Task: estimate the r2SCAN+rVV10, from the Fermi surface result for hexagonal Pr<sub>2</sub>Rh<sub>3</sub>Ir<sub>3</sub>B<sub>4</sub> [P6/mmm].
Answer: average plasma frequency ω<sub>p</sub> 4.39 eV

Task: estimate the r2SCAN+rVV10, from the Fermi surface result for orthorhombic Ni<sub>6</sub>HgIn<sub>5</sub> [Pmmm].
Answer: average plasma frequency ω<sub>p</sub> 4.97 eV

Task: estimate the r2SCAN+rVV10, from the Fermi surface result for tetragonal TlTe<sub>2</sub> [I4/mmm].
Answer: average plasma frequency ω<sub>p</sub> 6.85 eV

Task: estimate the r2SCAN, from the Fermi surface result for LuNiIrB2 [I-4m2].
Answer: average plasma frequency ω<sub>p</sub> 5.50 eV